Q: What does r2SCAN+U and HSE06 give for VOF (P2₁, No. 4) (remark: signs depend on the cell's orientation)?
A: The piezo coefficient d34 is -11.4 pC/N and the piezo coefficient d36 is -1.0 pC/N.

Task: estimate the r2SCAN result for TlH₂PO₃ (Pna2₁, No. 33) (remark: signs depend on the cell's orientation).
Answer: piezo coefficient d15 -4.7 pC/N, piezo coefficient d24 -10.3 pC/N, piezo coefficient d31 1.3 pC/N, piezo coefficient d32 9.2 pC/N and piezo coefficient d33 -5.6 pC/N

Task: estimate the r2SCAN+rVV10 and r2SCAN result for YInGeS₄ (P2₁, No. 4) (remark: signs depend on the cell's orientation).
Answer: piezo coefficient d34 1.9 pC/N and piezo coefficient d36 -8.5 pC/N

Task: estimate the r2SCAN+U and HSE06 result for BaBi₃Fe₃TiO₁₂ (R3, No. 146) (remark: signs depend on the cell's orientation).
Answer: piezo coefficient d11 -3.0 pC/N, piezo coefficient d14 -0.2 pC/N, piezo coefficient d15 -133 pC/N, piezo coefficient d22 30.0 pC/N, piezo coefficient d31 -4.8 pC/N and piezo coefficient d33 -19.1 pC/N